Task: estimate the PBEsol on r2SCAN+rVV10 geometries result for a shorted capacitor of wurtzite Al0.67Sc0.33N (0001) between Mo(110) electrodes (8 cation planes thick, ordered alloy with zigzag chains of the rarer cation, bcc Mo strained to fit the film, single domain, with Si in place of all the outermost cations at its top interface, polarized toward the top interface) (remark: not checked against measurements).
Answer: out-of-plane electric field in the film (negative when opposite to the polarization) 5.2 MV/cm

Q: What does RPBE//r2SCAN+rVV10 give for the etch step Cl2(g) → Cl (on 1 La) + Cl (on 2 La and 1 O) (Cl2 breaking its Cl-Cl bond) on bare hexagonal La2O3(0001) (1.20 nm² cell) (remark: not checked against measurements; the molecule's bond ends only stretched, and its full parting wasn't followed)?
A: The reaction energy from separated reactants to product is -0.27 eV.

Q: What does PBEsol give for a kink in the A step (close-packed, with a square microfacet) on the (111) surface of cubic Ir (Fm-3m) (from the unreconstructed (15 13 23) vicinal surface, kink spacing 12.2 Å, terrace width 8.9 Å) (remark: the same calculation in r2SCAN+rVV10 missed its lab check; not converged with the slab's thickness or the k-mesh)?
A: The kink formation energy Ek is 288 meV, the average thermal kink spacing estimated at 25 °C for non-interacting kinks is 10000 nm, the average thermal kink spacing estimated at 200 °C for non-interacting kinks is 160 nm and the average thermal kink spacing estimated at 400 °C for non-interacting kinks is 20 nm.

Task: estimate the PBEsol result for diffusion of nickel-site tungsten via nickel vacancies in fcc Ni (path: the lowest for long-range travel) (remark: the same calculation in RPBE missed its lab check).
Answer: minimum eigenvalue of ΔPij = Pij(saddle) − ⟨Pij(ground state)⟩, averaged over orientations, P being the elastic dipole tensor (positive for expansion) -6.0 eV, intermediate principal value of the saddle-point elastic dipole tensor relative to the orientation-averaged ground state (positive = expansive) -1.6 eV and maximum eigenvalue of the elastic dipole difference P_saddle − ⟨Pgs⟩, with ⟨ ⟩ the average over orientations (positive = expansive) 5.5 eV

Q: What does r2SCAN ΔSCF on r2SCAN+rVV10 geometries give for a surface Ga atom (bonded to 3 O, and to Cl of the adsorbate; level with the adsorbate-free surface's top heavy atom; one of 2 alike) beside intact adsorbed HfCl4 on β-Ga2O3 (010) surface without adsorbates (adsorbed at an areal density of 0.73/nm²) (remark: its lab check passed, but had no case like this; the surface is metastable, as it has a lower form; its calibration, in a metal, may not carry over; at best metastable, as a reacted form is lower; a bond of the surface opens)?
A: The EB(Ga 2p3/2) (adsorbate-free surface E_vac = 0, calibrated to one experimental line) is 1123.84 eV.

Q: What does LC-ωPBE-D3(BJ)/SMD//B3LYP-D4 give for the aqueous cleavage of the Si-Si bond of SiH-Si at a corner of a ten-atom cage cut from silicon and capped with H, as on a (111) face (a cluster model of silicon) by water (helped by NH3) (3 additional explicit water molecules, 1 M etchant, direct pathway without adduct formation) (remark: this method missed its lab check)?
A: The ΔGRC relative to isolated reactants (T = 25 °C) is 23.0 kJ mol⁻¹, the first-step activation free energy measured from the separated reactants (Si–O formation with Si–Si scission and H transfer, 25 °C) is 83.8 kJ mol⁻¹, the ΔG of the intermediate vs. separated reactants (bond broken, new group bound to the center, 25 °C) is 81.1 kJ mol⁻¹, the Gibbs free energy of the second transition state (H transfer) relative to the separated reactants at 25 °C is 101.8 kJ mol⁻¹ and the ΔG of the product complex vs. separated reactants (25 °C) is -3.5 kJ mol⁻¹.

Q: What does RPBE on rescaled r2SCAN geometries give for Cl trapped at a vacancy of Al in Ti2AlN (P63/mmc) (Cl next to 3 Ti, including the vacancy's formation, Cl taken from Cl2 gas, removed Al referred to the pure element) (remark: not checked against measurements)?
A: The solution energy without ZPE correction is 1.74 eV and the solution energy including r2SCAN zero-point energy is 1.77 eV.

Task: estimate the PBE0-D3(BJ)//ωB97X-D3(BJ) result for the gas-phase dissociative electron attachment e⁻ + LaH(NEtMe)2 → La(NEtMe)2⁻ + H (remark: not checked against measurements).
Answer: 0 K thermochemical threshold energy 2.30 eV

Task: estimate the LDA result for polar orthorhombic (Pca21) HfO2 with Ce on 6.25% of the cation sites ((001) film at +1% biaxial strain, one quasi-random Hf30Ce2O64 cell, uniform polarization reversal with the polar and spacer layers swapping roles) (remark: not checked against measurements).
Answer: E_reversed − E_initial (dopants fixed in place) 0.0 meV per formula unit and ferroelectric polarization Ps along c, half of the total reversal 2P_s 51.2 μC/cm2

Q: What does r2SCAN ΔSCF on r2SCAN+rVV10 geometries give for a C atom (bonded to 3 H and N; one of 8 alike) of intact adsorbed Hf(NMe2)4 on a-Si3N4 terminated by F (4.3 nm⁻²) and NH (4.3 nm⁻²) (adsorbed at an areal density of 0.86/nm²) (remark: its lab check passed, but had no case like this; one small patch, and a learned potential made the glass; the surface is metastable, as it has a lower form)?
A: The EB(C 1s) (adsorbate-free surface E_vac = 0, calibrated to one experimental line) is 290.81 eV.

Q: What does PBEsol on HSE06 geometries give for substitutional tungsten on the hafnium site complexed with substitutional scandium on the hafnium site (W_Hf–Sc_Hf) in HfZrO4 (Pc) (polar orthorhombic phase, Hf and Zr in alternate (001) planes, charge 0, spin 1/2, about C1 symmetry, nucleus: O with 1 W at 1.94 Å, 1 Hf at 2.23 Å and 1 Zr at 2.23 Å, 1.94 Å from the atom with the most spin)?
A: The ¹⁷O Fermi contact term is 2.08 MHz, the ¹⁷O anisotropic HFCC A_aniso (A∥ = A_iso + 2A_aniso) is -8.49 MHz, the CQ(¹⁷O) is 3.44 MHz and the spin density integrated over the atom's Voronoi cell is 0.065 electrons.

Task: estimate the rev-vdW-DF2 on r2SCAN+rVV10 geometries result for the reaction Si-C + HBr → Si-Br + H-C of one molecule with one Si-C bond in organosilicate glass (SiCOH) with 25% of its bridges as Si-CH2-Si (Si32C16O48H32 model) (one representative site, d(Si–C) = 1.84 Å, attacked Si bound to 3 O + 1 C, leaving C to 2 H + 2 Si, ∠Si–C–X = 110°, 110°, 110°) (remark: the same calculation in r2SCAN+rVV10 missed its lab check on reaction energies; the glass is a bond-switching model).
Answer: energy of the product minus that of the free molecule plus the empty glass 0.39 eV